Simulation summary

When monoclinic K$_{2}$BeICl$_{3}$ in #4 is calculated with r2SCAN, the theoretical energy gap is 5.17 eV.
When tetragonal Ti$_{2}$AgSi in #123 is calculated with r2SCAN, the volumetric mass density is 6.23 g/cc, the energy above the convex hull of competing phases is 266 meV per atom, the cohesive energy of the solid is 4.50 eV per atom and the electronic DOS g(E$_{F}$) is 0.82 per eV per atom.
We ran HSE06 on hexagonal boron nitride and found that its theoretical energy gap is 5.52 eV. When BN (P63/mmc) is measured, the band gap is 6.0 eV (hexagonal, direct).
We ran r2SCAN on monoclinic double perovskite Sr$_{2}$CoIrO$_{6}$ in #12 and found that its magnetization M is 0.60 μB per atom.
We ran r2SCAN on tetragonal Hf$_{2}$Os$_{3}$IrGe$_{2}$ in #115 and found that its volumetric mass density is 16.91 g/cc, its energy above the convex hull of competing phases is 262 meV per atom, its cohesive energy of the solid is 6.82 eV per atom and its electronic DOS g(E$_{F}$) is 0.33 per eV per atom.
We ran r2SCAN+rVV10 on tetragonal BaCdTe$_{2}$ in #140 and found that its volume per atom is 33.1 A^3/atom.
We ran r2SCAN on tetragonal LaPt$_{2}$Si$_{2}$ in #129 and found that its volumetric mass density is 10.62 g/cc, its cohesive energy of the solid is 6.11 eV per atom and its electronic DOS g(E$_{F}$) is 0.49 per eV per atom.
When tetragonal KTiCuAs$_{2}$ in #119 is calculated with r2SCANh, the magnetization M is 0.00 μB per atom.
When NiCoPS3 in Pmn21 is calculated with r2SCAN+rVV10, the volume per atom is 14.3 A^3/atom.
We ran r2SCAN on Cs3Ag3P2 in Cmcm and found that its volume per atom is 32.5 A^3/atom.
We ran PBE on cubic FeBe$_{4}$Si in #216 and found that its volumetric mass density is 3.99 g/cc, its energy above the convex hull of competing phases is -63 meV per atom and its cohesive energy of the solid is 4.31 eV per atom.
When CsRbAu2 in Fm-3m is calculated with r2SCAN, the theoretical energy gap is 0.95 eV.
When CeAg4Bi in F-43m is calculated with r2SCAN, the E$_{f}$ is -0.19 eV per atom.
We ran r2SCAN+rVV10 on tetragonal Na$_{4}$TlCl$_{5}$ in #87 and found that its volume per atom is 24.2 A^3/atom.
When rhombohedral potassium yttrium sulfate (KY(SO$_{4}$)$_{2}$) in #155 is calculated with HSE06, the theoretical energy gap is 7.42 eV.
When tetragonal BaCu$_{2}$S$_{2}$ in #139 is calculated with HSE06, the theoretical energy gap is 1.45 eV. Measurements on BaCu2S2 (phase not stated) find a band gap of 2.3 eV.